Simulation summary

We ran PBE+D3(BJ) on InGaSe₂ [P3m1] (+1.5% (0001) biaxial strain, out-of-plane dimension fixed) (remark: doubtful: the gap is so narrow that the bands may be inverted) and found that its direction-averaged hole mass mh (harmonic mean) is 0.104 m_e.